| crystal | symmetry | case | functional | remark | principal ²⁷Al hyperfine coupling of smallest magnitude [MHz] | intermediate-magnitude principal value of the ²⁷Al hyperfine tensor [MHz] | ²⁷Al principal hyperfine constant Aii (largest in magnitude) [MHz] |
|---|---|---|---|---|---|---|---|
| wurtzite AlN | P63mc, No. 186 | (Mg_Al + Zn_Al) complex, charge +1, spin 3/2, about C1 symmetry, nucleus: Al with 4 N at 1.87 to 1.91 Å, 1.91 Å from the atom with the most spin | hybrid DFT (HSE06) | the ground state is unsure; the isotropic part lacks core polarization | -7.31 | -8.55 | -8.61 |
| sapphire (Al2O3) | - | (Hf_Al + O_i) complex, charge +2, spin 1/2, about C1 symmetry, nucleus: Al with 6 O at 1.75 to 1.93 Å, 1.78 Å from the atom with the most spin | hybrid DFT (HSE06) | the isotropic part lacks core polarization | -22.4 | -25.1 | -25.5 |